1. VTiC (space group R3m, rhombohedral): r2SCAN formation energy -0.6 eV/atom
2. antifluorite sodium selenide: PBEsol Poisson's ratio from the Hill-averaged bulk and shear moduli 0.248, polycrystalline longitudinal sound velocity 4.131 km/s, polycrystalline shear wave velocity 2.391 km/s, Debye temperature (elastic) 266.8 K